According to SevenNet-l3i5 (machine-learned potential), TiHf3C2Se2 in P-3m1 (remark: without LO-TO splitting) has an ω_max(Γ) of 631 cm-1.
At the PET-MAD-S 1.6 (machine-learned potential) level, AgNaZnSiTe4 in I-4 shows a B_0 of 37 GPa.
According to GGA-PBEsol, Fe2NpSi2 in I4/mmm has a wavenumber of the lowest-lying optical phonon at the Brillouin zone centre (negative if imaginary) of 100.0 cm-1.
At the HSE03+SOC level, Fe in R-3m shows a calculated band gap E_g of 0.00 eV. Experimentally, Fe (Im-3m) has a band gap of 0 eV (a metal, no gap).
At the GGA-PBEsol level, GdSbO4 in I4_1/a shows an electron effective mass m* of 0.40 m_0.
At the r²SCAN level, Na3Ba3Sb2Bi in P-62m shows a harmonic mean of the directional hole effective masses of 0.274 m_0, a modulus of rigidity (Hill average) of 19.55 GPa, a Young's modulus (Voigt–Reuss–Hill average) of 47.44 GPa, a C11 of 47.44 GPa and a C12 of 13.77 GPa.
According to GGA-PBEsol, Sc2Sr3O7 in I4/mmm (-0.75% biaxial strain in the (001) plane) has an average DOS within approximately ±0.4 eV of the Fermi level of 0.887 states/eV per atom, a strain energy of 1.360 meV/atom and a mean in-plane stress (negative in compression) of -1.861 GPa.
According to HSE06@PBE, YNaCl2Br2 in R3m has a calculated minimum direct band gap of 5.259 eV.
At the r²SCAN level, Pt5Ta4 in I4/mmm shows a formation energy from the elements of -0.55 eV per atom.
According to EAM (force field), Ni2CoTa in Amm2 (+3% biaxial strain in the (001) plane) has a volume per atom of 12.4 Å^3/atom.
At the MS0 level, C2As2F12N2Te4 in P2_1/c (at 1 GPa) (remark: doubtful) shows a harmonic mean of the directional hole effective masses of 4.083 m_0.
At the r²SCAN level, Ag2KPSe4 in I222 (remark: doubtful) shows an electron effective mass m* of 0.77 m_0.
According to PET-OMat-S (machine-learned potential), Pd5VSi in P4/mmm (on the lattice of TiPd5Si) has a B_0 of 157 GPa.
At the r²SCAN level, Zn3Au5 in P4/mmm (at 10 GPa) shows a cell length a of 3.158 Å, a cell parameter along the c axis of 12.15 Å, a crystallographic density D_x of 16.18 g/cm³, an avg. NN distance r_NN of 2.643 Å, a shortest Au nearest-neighbour distance of 2.629 Å and a first-shell Au bond distance (max.) of 3.198 Å.
At the LDA level, AgNi2Sc3 in P4/mmm (+2.4% biaxial strain in the (100) plane) shows an average DOS within approximately ±0.2 eV of the Fermi level of 0.787 states/eV per atom.
At the LDA level, C4H6N4O3S2 in P-1 (at 3 GPa) shows an electron effective mass m* of 2.56 m_0.
At the LDA level, Mo5WTiTa in I4mm shows an average DOS within approximately ±0.2 eV of the Fermi level of 0.550 states/eV per atom.
At the GGA-PBEsol level, CrLiRb2I6 in P-3m1 (-1.5% biaxial strain in the (0001) plane) shows a net magnetization of 0.30 μB/atom.
At the r²SCAN level, NbAs2 in C2/m (-3% biaxial strain in the (100) plane) shows a strain energy of 29.70 meV/atom and a mean in-plane stress (negative in compression) of -8.778 GPa.
According to PET-OMAD-S (machine-learned potential), Ru2ScZr2Mg in P4mm has an E − E(I4mm ordering) of -8.701 meV/atom.
According to SevenNet-l3i5 (machine-learned potential), PdTa in P4/mmm has a C44 of 66.91 GPa, a Poisson's ratio (Voigt–Reuss–Hill average) of 0.398, a longitudinal acoustic velocity (polycrystalline average) of 4.287 km/s, a transverse acoustic velocity v_T in polycrystalline form of 1.767 km/s and a Debye temperature from elastic wave velocities of 233.9 K.
At the r²SCAN level, Co4Sc3LaGe2Si2 in I4mm (-1% biaxial strain in the (001) plane) shows an ε_⊥ (normal to the (001) plane) of 1.298 %.
According to GGA-PBEsol, Mn3Ti5 in P4/mmm (on the lattice of Zr5Mn3) (remark: doubtful) has a net magnetization of 0.16 μB/atom.
According to GGA-PBEsol, Ga2Cu2SiGeSe8 in C2 has a volume per atom of 22.9 Å^3/atom.